lone Au adatom on 1.5% biaxially compressed Cu(111); RPBE (remark: not checked against measurements); hopping diffusion barrier in the easiest direction: 0.053 eV
iridium adatom on zirconium (0001); RPBE (remark: the same calculation in r2SCAN+rVV10 missed its lab check on barriers; the adatom is metastable, as it's lower once it enters or rearranges the surface; the program warned about an electronic state; the slab's magnetism may be an artefact); hopping diffusion barrier in the easiest direction: 0.382 eV
isolated H adatom on a 1T-PtS₂ monolayer; GGA-PBEsol (remark: the same calculation in r2SCAN+rVV10 missed its lab check on barriers); hopping diffusion barrier in the easiest direction: 0.473 eV
isolated Ni adatom on clean anatase TiO₂(101); HSE06//r²SCAN+rVV10 (remark: the same calculation in r2SCAN+rVV10 missed its lab check on barriers; the adatom is metastable, as it's lower once it enters or rearranges the surface; it may sink or react before it hops; it lies within the top layers, so is no ordinary adatom; the program warned about an electronic state; assumes that the spin changes freely along the path); hopping diffusion barrier in the easiest direction: 1.097 eV; hopping diffusion barrier in the second easiest direction: 1.624 eV